DFT results

rSCAN gives In2Al2AsSb3 (space group C2, No. 5) (remark: doubtful: it includes the strain energy of another functional's geometry) an energy of mixing ΔE_mix (reference states: In4AsSb3 and Al4AsSb3, both in space group I-42m) of 0.667 meV per atom.